DFT results

DFT (r2SCAN) run on Ca2WO5 (space group C2) finished: root-mean-square displacement of calcium atoms along a at 298 K = 0.093 Å, root mean square displacement (RMSD) of Ca along the crystallographic b axis at 298 K = 0.091 Å, Ca c-axis RMS displacement at 298 K = 0.082 Å, root-mean-square displacement of tungsten atoms along a at 298 K = 0.072 Å, root mean square displacement (RMSD) of W along the crystallographic b axis at 298 K = 0.086 Å, W c-axis RMS displacement at 298 K = 0.068 Å
r²SCAN+rVV10 run on Ag2HgGeTe4 (space group I-4) finished: Ag c-axis RMS displacement at 298 K = 0.189 Å, rms thermal displacement of Ag atoms normal to the c axis at 298 K = 0.202 Å, Hg c-axis RMS displacement at 298 K = 0.189 Å, rms thermal displacement of Hg atoms normal to the c axis at 298 K = 0.209 Å, Ge c-axis RMS displacement at 298 K = 0.119 Å, rms thermal displacement of Ge atoms normal to the c axis at 298 K = 0.125 Å